Calculated properties

According to DFT (r2SCAN), the (10-10) surface of Ti2NiAl3 [P63/mmc] (4.4 Å film) has a calculated electronic band gap of 0.00 eV. At the N12 level, a Nb atom occupying a vanadium lattice site in VCr3 [P4/mmm, No. 123] (1 out of 8) (remark: doubtful: it includes the strain energy of another functional's geometry) shows a substitution energy of 0.77 eV. According to r2SCAN+D3(BJ)-ATM, Cd substituting for Ga in Au9Ga2Bi [P6/mmm] (1 in 6) (remark: doubtful) has a substitution energy of 0.39 eV. At the DFT (PBEsol) level, a (11-20)-oriented surface of RuRh3Co2 [P3m1, No. 156] (6.6 Å thin film) shows a near-Fermi-level density of states (DOS, window half-width ≈ 0.2 eV) of 1.553 states/eV per atom, a spin polarization near the Fermi level of -13.30 % and a largest atomic spin magnetic moment of 1.948 Bohr magnetons. According to MACE-MPA-0 (machine-learned potential), Na8SbSe7 [P-6m2, No. 187] (near pair) has an energy change ΔE on forming the pair from isolated defects of 0.226 eV. According to r2SCAN+SOC, a (110)-oriented surface of In6HgTe4 [P-1, No. 2] (8.1 Å thin film) has an ionization potential (IP) of 4.69 eV. According to hybrid DFT (HSE06), the (10-10) surface of FeAl6Ge2 [P-62m] (11.7 Å film) has a near-Fermi-level density of states (DOS, window half-width ≈ 0.2 eV) of 0.180 states/eV per atom. According to r2SCAN+rVV10, an Au atom occupying a Pt lattice site (site 4 of 4) in VPt9Pd2 [P4/mmm, No. 123] (1 out of 36) (remark: doubtful) has a M_tot per cell of 3.163 Bohr magnetons. According to WC, a (100)-oriented surface of PbSnO3 [C2/m, No. 12] (12.6 Å thin film) (remark: doubtful: it includes the strain energy of another functional's geometry) has a specific surface energy of 0.32 J m⁻². At the DFT (PBEsol) level, a (001)-oriented surface of V6W5Mo [Immm, No. 71] (19.3 Å thin film) shows a near-Fermi-level density of states (DOS, window half-width ≈ 0.2 eV) of 0.841 states/eV per atom. According to DFT (r2SCAN), a (11-20)-oriented surface of KIrF6 [R-3m, No. 166] (7.6 Å thin film) has a specific surface energy of 0.10 J m⁻². At the hybrid DFT (HSE06) level, a (110)-oriented surface of ScSbSe [P4/nmm, No. 129] (10.7 Å thin film) (remark: doubtful: it includes the strain energy of another functional's geometry) shows a specific surface energy of 0.41 J m⁻². At the DFT (r2SCAN) level, a neutral vacant Ga site (site 2 of 8) in ordered GaP0.875As0.125 [P1, No. 1] (32-atom supercell, elemental reference states) shows an E_f of 4.68 eV. According to r2SCAN+SOC, a neutral vacant Sr site in Sr2Zr2Sb2OF2 [I4/mmm, No. 139] (36 atoms per supercell) has a near-Fermi-level density of states (DOS, window half-width ≈ 0.4 eV) of 0.281 states/eV per atom. According to SG4, a (100)-oriented surface of SrAu2ZnSn [I-4m2, No. 119] (11.0 Å thin film) has a work function of 3.72 eV. According to hybrid DFT (HSE06), Bi substituting for Se in ZnGa2Se4 [P-42m] (1 in 16) has a substitution energy of 2.29 eV.